Calculations on the ligand transfer F* + Zn(CH3)2 → CH3* + ZnF(CH3), which hands CH3 to the added Al atom (originally bonded to 5 F) on α-AlF₃(01-12) with a single AlF₃ ad-unit (1.92 nm^2 surface supercell) with RPBE//r2SCAN+rVV10 (remark: not checked against measurements) yield an energy of the most stable bound state found, relative to the separated reactants of -0.72 eV and a ΔE from the most strongly bound state found to the isolated products of 1.30 eV.